Simulation summary

With r2SCAN+rVV10, we obtain for amorphous 62.4ZrO₂–15.6La₂O₃–22TiO₂ (mol%) (remark: a learned potential made the glass) a density (d) of 5.417 g/cc, a modulus of elasticity of 110 GPa, a mean number of nearest neighbours around a cation of 6.46, an average bond distance of 2.221 Å and a formation energy per atom (E_form) of -3.65 eV per atom.